First-principles data

Calculations on a Si atom (bonded to 1 H at 1.49 Å, 1 O at 1.62 Å and 2 Si at 2.30 to 2.32 Å; bonded to the added H; 2.6 Å into the Si from the interface) at a regular Si-Si bond with added 2 H (charge 0; 0.6 Å into the Si from the interface) in a stack of SiO2 on Si(001) (model 3) with HSE06 hybrid DFT (remark: one small model of the interface; atoms move off their sites; a lower structure may be missing) yield a Si IAO charge (ground state) of 0.70 e.